At the r2SCAN level, a Ga atom (bonded to 5 O; 3.74 Å from the defect) at interstitial H (charge +1; as a hydroxyl; nearest metals In at 2.6 Å, In at 2.6 Å, In at 2.6 Å, Zn at 2.7 Å and Zn at 3.0 Å) in a-InGaZnO$_{4}$ model prepared by cooling at 3 K/ps (remark: such values missed their lab check; a learned potential made the glass) shows a quadrupole coupling C_Q of ⁷¹Ga of -15.6 MHz and a field-gradient asymmetry η of 0.79.
According to r2SCAN, a Ga atom (bonded to 4 O; 3.25 Å from the defect) (the 2nd highest in coupling of 3 such) at interstitial H (charge -1; as a hydroxyl; nearest metals Ga at 2.4 Å, Zn at 2.4 Å, In at 2.7 Å, Ga at 3.0 Å and Ga at 3.0 Å) in a-In–Ga–Zn–O with cation ratio In:Ga:Zn = 1:3:2 (remark: such values missed their lab check; a learned potential made the glass; metals trap two of the electrons, and in HSE06 such forms are almost never as stable as charge +1) has a quadrupole coupling C_Q of ⁷¹Ga of 14.5 MHz and a field-gradient asymmetry η of 0.39.
At the LAK on r2SCAN geometries level, a Ga atom (bonded to 4 O; 3.99 Å from the defect) at interstitial H (charge -1; as H on metal; nearest metals Ga at 1.6 Å, Zn at 1.8 Å, Ga at 3.0 Å, Ga at 3.1 Å and Ga at 3.2 Å) in amorphous oxide of Ga and Zn in the atomic ratio 2:1 (remark: such values missed their lab check; a learned potential made the glass; usually not the lowest form at this charge; includes a lasting rearrangement of the glass) shows a quadrupole coupling C_Q of ⁷¹Ga of -19.1 MHz.
At the HSE06 on r2SCAN geometries level, a Ga atom (bonded to 4 O; 2.43 Å from the defect) at interstitial H (charge -1; as a hydroxyl; nearest metals Ga at 2.4 Å, Ga at 2.6 Å, Ga at 3.0 Å, Ga at 3.4 Å and Ga at 3.4 Å) in Ga$_{2}$O$_{3}$ in the amorphous phase (remark: such values missed their lab check; a learned potential made the glass; metals trap two of the electrons; includes a lasting rearrangement of the glass) shows a quadrupole coupling C_Q of ⁷¹Ga of 16.1 MHz.
At the r2SCAN with semicore states level, a Ga atom (bonded to 4 O at 1.78 to 1.89 Å) in amorphous oxide of Ga and Zn in the atomic ratio 5:1 (quenched, defect-free, sample ID 7) (remark: such values missed their lab check; a learned potential made the glass) shows a quadrupole coupling C_Q of ⁷¹Ga of -15.3 MHz.
At the LAK on r2SCAN geometries level, a Ga atom (bonded to 4 O and 1 H; to 5 O without the defect; 2.08 Å from the defect) at an O vacancy with one H 3.0 Å away (charge +1; as H on metal; the missing O was bonded to 2 In and 2 Ga; the metals nearest to the vacant site are In at 2.2 Å, Ga at 2.4 Å, Ga at 2.4 Å, In at 2.8 Å and Ga at 3.4 Å) in amorphous oxide of In and Ga in the atomic ratio 1:1 (remark: such values missed their lab check; a learned potential made the glass) shows a quadrupole coupling C_Q of ⁷¹Ga of 22.0 MHz.
According to r2SCAN, a Ga atom (bonded to 6 O; to 5 O without the defect; 2.05 Å from the defect) at an O vacancy (charge +2; the missing O was bonded to 1 In, 2 Ga and 1 Zn; nearest metals In at 2.0 Å, Ga at 2.0 Å, Zn at 2.2 Å, Ga at 2.4 Å and Ga at 3.4 Å) in a-In–Ga–Zn–O with cation ratio In:Ga:Zn = 2:3:1 (remark: such values missed their lab check; a learned potential made the glass; includes a lasting rearrangement of the glass) has a quadrupole coupling C_Q of ⁷¹Ga of 10.6 MHz and a field-gradient asymmetry η of 0.47.
According to HSE06 on r2SCAN geometries, a Ga atom (bonded to 4 O and 1 H; to 4 O without the defect; 1.92 Å from the defect) at interstitial H (charge -1; as H on metal; nearest metals Ga at 1.7 Å, Ga at 1.9 Å, Ga at 2.8 Å, Ga at 2.9 Å and In at 3.3 Å) in a-In–Ga–Zn–O with cation ratio In:Ga:Zn = 3:2:1 (remark: such values missed their lab check; a learned potential made the glass; usually not the lowest form at this charge) has a quadrupole coupling C_Q of ⁷¹Ga of 16.5 MHz.
According to LAK on r2SCAN geometries, a Ga atom (bonded to 4 O; 3.47 Å from the defect) at interstitial H (charge +1; as a hydroxyl; nearest metals Ga at 2.4 Å, Zn at 2.5 Å, In at 2.6 Å, In at 2.8 Å and Zn at 3.4 Å) in amorphous In-Ga-Zn oxide (In:Ga:Zn = 1:4:1) (remark: such values missed their lab check; a learned potential made the glass) has a quadrupole coupling C_Q of ⁷¹Ga of 18.6 MHz.
At the r2SCAN level, a Ga atom (bonded to 4 O; 2.94 Å from the defect) at interstitial H (charge -1; as a hydroxyl; nearest metals Ga at 2.2 Å, Ga at 2.3 Å, Ga at 2.3 Å, Ga at 2.6 Å and Ga at 2.7 Å) in amorphous In-Ga oxide (In:Ga = 1:5) (remark: such values missed their lab check; a learned potential made the glass; metals trap two of the electrons, and in HSE06 such forms are almost never as stable as charge +1; includes a lasting rearrangement of the glass; the sign means little, as η is near 1) shows a quadrupole coupling C_Q of ⁷¹Ga of -19.9 MHz and a field-gradient asymmetry η of 0.94.
At the HSE06 on r2SCAN geometries level, a Ga atom (bonded to 6 O; 3.72 Å from the defect) at an O vacancy holding one H (charge +1; as H on metal; the missing O was bonded to 4 In; nearest metals In at 2.2 Å, In at 2.2 Å, In at 2.4 Å, In at 2.6 Å and In at 3.6 Å) in amorphous In-Ga oxide (In:Ga = 2:1) (remark: such values missed their lab check; a learned potential made the glass) shows a quadrupole coupling C_Q of ⁷¹Ga of -12.3 MHz.
At the LAK on r2SCAN geometries level, a Ga atom (bonded to 4 O at 1.82 to 1.86 Å) in amorphous oxide of In and Ga in the atomic ratio 1:2 (quenched, defect-free, sample ID 6) (remark: such values missed their lab check; a learned potential made the glass) shows a quadrupole coupling C_Q of ⁷¹Ga of -9.6 MHz.